Simulation summary

## Mg2ZnO3 in Immm, (001) surface, 4.5 Å film
r²SCAN results
valence band maximum below the vacuum level: 4.06 eV